Calculated properties

We ran HSE12+SOC on a nanosheet of TaWS3Se (space group Pm) (layer count 1) and found that its density of states within about 0.2 eV of the Fermi level is 0.228 states/eV per atom.
We ran r2SCAN+rVV10 on TaVPt4Ni2 (space group C222) and found that its net moment is 0.10 μB/atom.
We ran hybrid DFT (HSE06) on Rb4Au2O (0 1 0) (space group C2/m) (d_slab = 4.3 Å) and found that its calculated smallest direct gap is 2.106 eV.
We ran DFT (PBEsol) on substitutional C on the N site (C_N) in Hf5Zr2N2 (space group C2/m) (1/8 substitution) and found that its density of states within about 0.4 eV of the Fermi level is 0.870 states/eV per atom.
When a neutral vacancy on the Cd sublattice (V_Cd) (next to 2 S and 2 Se) in Cd3Zn3S4Se2 (space group P1) (36-atom cell, chemical potentials of the pure elements) is calculated with r2SCAN+rVV10 (remark: doubtful: it includes the strain energy of another functional's geometry), the defect formation energy is 4.00 eV.
When Mg6Rh2Pt (space group P-3m1) is calculated with DFT (r2SCAN), the density of states within about 0.4 eV of the Fermi level is 0.306 states/eV per atom.
When Sn2GeSi4C3 (space group Cm) is calculated with DFT (PBEsol), the energy of formation is 0.29 eV/atom.
When a neutral native N interstitial (N_i) in HfNb2WN4 (space group P-6m2) (32-atom cell, chemical potentials of the pure elements) is calculated with DFT (PBEsol), the defect formation energy is 2.61 eV.
When the (100) surface of InAl8 (space group I4/mmm) (17.6 Å film) is calculated with hybrid DFT (HSE06), the calculated band gap is 0.00 eV.
We ran hybrid DFT (HSE06) on In4GaP4As (0 1 0) (space group Imm2) (d_slab = 4.1 Å) and found that its electron affinity is 3.57 eV.
When ScPd2Ga (10-10) (space group P63/mmc) (d_slab = 7.4 Å) is calculated with DFT (r2SCAN), the calculated band gap is 0.00 eV.
When Hf2S3Te (space group C2/m) is calculated with HSE06+D3, the volume is 24.8 Å³/atom.
When substitutional Nb on the Ti site (Nb_Ti) (site 2 of 2) in Ti4GaC2Se (space group P-6m2) (1/16 substitution) is calculated with DFT (r2SCAN), the lattice constant a is 3.174 Å, the lattice constant c is 12.46 Å, the mean distance from the doped site to its 3 nearest neighbours is 2.171 Å and the change in volume per atom is 0.304 %.
We ran BLYP on neutral antisite Cu on the Sc sublattice (Cu_Sc) in YScCu (space group P4/nmm) (24-atom cell, chemical potentials of the pure elements) (remark: doubtful: it includes the strain energy of another functional's geometry) and found that its defect formation energy is 0.34 eV.
We ran hybrid DFT (HSE06) on the (100) surface of Mg4CuZn (space group I422) (16.4 Å film) and found that its work function is 3.49 eV.
When germanium disulfide (GeS2) (space group P21/c) is calculated with PET-MAD-S 1.6+D3(BJ) (machine-learned potential), the energy of formation is -0.48 eV/atom. In experiments on GeS2 (phase not stated), the formation enthalpy is -125.4 kJ/mol (298 K).